| Formula | Symmetry | Case | Method | Result |
|---|---|---|---|---|
| NdAg8Zn4 | I4/mmm | - | r2SCAN meta-GGA | bulk modulus K 97 GPa |
| ZnScGaO4 | P4322 | (001) surface | r²SCAN+rVV10 | specific surface energy 1.48 J/m² |
| NaGaGe2O6 pyroxene(100) slab | - | - | r2SCAN meta-GGA | specific surface energy 0.81 J/m² |
| CaCd4O5 | P-6m2 | - | r2SCAN meta-GGA | crystal density 6.11 g/cc; ΔE vs. competing phases 64 meV/atom; cohesive energy (E_coh) 3.64 eV per atom |
| Y2N | R-3m | - | r²SCAN with the coupling to phonons | linear specific heat coefficient γel (r2SCAN, incl. any SOC correction) 6.82 mJ/(mol K²) |
| P4Se3 | Pnma | - | r²SCAN+D4 | bulk modulus K 9 GPa |
| Na5InS4 | P21/m | - | r²SCAN+rVV10 | bulk modulus K 29 GPa |
| Fe3Co2 | I4/mmm | - | r2SCAN meta-GGA | cell volume per atom 11.5 Å^3/atom |
| Mg3HgS4 | P-43m | - | HSE06 hybrid DFT | theoretical electronic band gap 3.02 eV |
| BaGe4O9 | P321 | - | r2SCAN meta-GGA | theoretical electronic band gap 4.04 eV |
| Na3Cu2GaO6 | C2/m | - | r2SCAN meta-GGA | rigidity modulus 57 GPa; Young's modulus (Y) 139 GPa |
| CuZn3InS5 | P1 | temperature: 300 | HSE06 hybrid DFT | largest eigenvalue of the κl tensor at 300 K (HSE06 + BTE) 12.57 W/m·K; orientation-averaged phonon thermal conductivity at 300 K excluding phonon-isotope scattering (BTE with the HSE06 hybrid functional) 11.62 W/m·K; relative contribution of four-phonon processes to the scattering of heat-carrying modes at 300 K, from the Boltzmann transport equation with HSE06 15.2 %; phonon mean free path at 50% cumulative lattice thermal conductivity at 300 K (BTE, HSE06) 282.6 nm; lattice thermal conductivity along the a axis at 300 K from the Boltzmann transport equation with HSE06 12.50 W/m·K; lattice thermal conductivity along the b axis at 300 K from the Boltzmann transport equation with HSE06 11.18 W/m·K |